Calculations on TaAu<sub>5</sub> (space group C2/m) (at 6 GPa) with EAM (force field) (remark: doubtful: it relaxed to a cell whose proportions differ from the given one's by over 8%) yield a lowest optical phonon frequency at Γ (imaginary shown as negative) of 30.17 1/cm. With PET-MAD-S 1.6 (machine-learned potential), we obtain for Zn<sub>2</sub>HgSe<sub>2</sub>Te (space group Cm) (+2.25% shear strain between [100] and [010]) a lowest optical phonon frequency at Γ (imaginary shown as negative) of 26.51 1/cm.